First-principles data

* (1̄11) facet of monoclinic HfO₂ bearing 2.3 terminal and 2.3 bridging hydroxyl (OH) groups per square nanometer, bis(ethylcyclopentadienyl)ruthenium adsorbed on a full inhibitor layer of aniline (bound by aniline + OH* → C6H6N* + H2O; 4.6 per nm²), cell footprint 1.31 nm²: HSE06-D3(BJ)//r2SCAN+rVV10 (remark: not checked against measurements) adsorption energy for molecular (undissociated) adsorption, negative if favorable -0.66 eV